DFT results

Crystal; System; Method; Remark; Electric quadrupole coupling constant C_Q of the O-17 nucleus [MHz]
non-crystalline InGaZnO4; "O atom (bonded to 2 In and 1 Zn; 3.52 Å from the defect) at an O vacancy (charge +2; the missing O was bonded to 2 In, 1 Ga and 1 Zn; nearest metals Ga at 2.2 Å, Zn at 2.4 Å, In at 2.4 Å, In at 3.0 Å and Zn at 3.4 Å)"; HSE06 on r2SCAN geometries; "such values missed their lab check; a learned potential made the glass"; 4.17